Simulation summary

| compound | method | remark | segregation energy relative to the same defect in bulk Al3Sc (negative = favourable) [eV] |
|---|---|---|---|
| diffusion of the interstitial C along the Σ5 (210)[001] symmetric tilt grain boundary in L12 Al3Sc | DFT-r2SCAN | not checked against measurements | -0.39 |